First-principles data

crystal & symmetry & case & theory & remark & surface energy [J/m2] \\
\hline
PdIn & P213 & (001) surface, 10.4 Å film & TM & doubtful: it includes the strain energy of another functional's geometry & 1.28 \\
CaPdGa2Ge & I4mm & (100) surface, 4.1 Å film & PBEsol & - & 1.07 \\
(010)-oriented SrLaCuSe₃ surface & #11 & slab thickness = 6.2 Å & HSE06 & - & 0.74 \\
(112̄0)-oriented CaZn surface & #166 & slab thickness = 8.7 Å & PBEsol & - & 0.82 \\
(101̄0)-oriented Ca₂Pd₄InSn surface & #164 & slab thickness = 7.9 Å & PBEsol & - & 1.25 \\
ZnO2 & Pa-3 & (001) surface, 4.9 Å film & PBEsol & - & 0.66 \\
(110)-oriented TaNbWMo surface & #216 & slab thickness = 9.1 Å & PBEsol & - & 2.96 \\
(101̄0)-oriented TiRhAs surface & #189 & slab thickness = 16.7 Å & r2SCAN+SOC & doubtful: it includes the strain energy of another functional's geometry & 1.99 \\